Calculated properties

Niobium at the tantalum position in tetragonal Sr2TiTaO6 (space group I4/m, tetragonal) (1 out of 4) was studied in GGA-PBEsol, where its substitution energy E_sub equals 0.28 eV.